DFT results

Crystal, Case, Method, Remark, "Solute binding energy relative to an interstitial site in bulk Ru, negative if bound [eV]"
hcp-Ru STGB (11-22)[1-100] with H solute, "most favorable interstitial site, 1 solute per 0.95 nm² of boundary", r²SCAN, this method missed its lab check, -0.10
H segregated to the coincidence interface between Ru(0001) and TiN(001), "most stable interstitial site, one solute atom per 1.01 nm², matched at 16:11 surface cells, rotated by 4.3°, TiN strained by 3.1% and -0.2%", r²SCAN, "not checked against measurements; an idealized interface, with no sites tried inside the TiN", -0.14